DFT results

compound  symmetry  case  functional  substitution energy E_sub [eV]
δ-titanium hydride  #225  fluorine on the hydrogen site, 1 in 16  r2SCAN  -2.38